First-principles data

At the DFT (r2SCAN) level, the (010) surface of GdRu2Al10 (Cmcm) shows a work function of 4.60 eV.
At the DFT (r2SCAN) level, CuYTe₂ (P3m1, No. 156) shows a density of 6.00 g/cm³, an energy above competing phases of 31 meV/atom and a cohesive energy of 4.20 eV/atom.